Crystal, Space group, System, Method, Remark, Threshold displacement energy for any permanent damage [eV], Displacement threshold Td for generating any Frenkel pair [eV]
AlSb, F-43m, "Sb PKA, bonded to 4 Al, 144-atom cell at 0 K, kicked along [1 0.08 0.09], 55° from pointing at a bonded neighbour, on a line that passes 1.6 Å from the Al atom 4.9 Å ahead", r²SCAN molecular dynamics, not checked against measurements, 13.7, 13.7
AlAs, F-43m, "As PKA, bonded to 4 Al, 144-atom cell at 0 K, kicked about 3° off [-1-1-1], 3° from pointing at a bonded neighbour, on a line that passes 0.1 Å from the Al atom 2.5 Å ahead", r²SCAN molecular dynamics, not checked against measurements, 11.4, 11.4
CSi, P63mc, "C PKA, 4H polytype, on one of the polytype's inequivalent sites, bonded to 4 Si, 192-atom cell at 0 K, kicked about 3° off [000-1], 3° from pointing at a bonded neighbour, on a line that passes 0.1 Å from the Si atom 1.9 Å ahead", r²SCAN molecular dynamics, not checked against measurements, 93.0, 93.0
BN, -, "N PKA, hexagonal BN structure, bonded to 3 B, 192-atom cell at 0 K, at r2SCAN+rVV10's lattice, kicked about 3° off [10-10], 57° from pointing at a bonded neighbour, on a line that passes 0.1 Å from the B atom 2.9 Å ahead", r²SCAN molecular dynamics, not checked against measurements, 31.1, 31.1